{"formula": "MoCrW", "sg": "P-4m2, #115", "case": "on the lattice of TaCrW", "xc": "r2SCAN", "D(E) averaged from about 0.4 eV below to about 0.4 eV above EF [states/eV per atom]": 1.184}
{"formula": "KLiTlBi", "sg": "R3m, #160", "xc": "PBEsol", "E_form [eV/atom]": -0.32}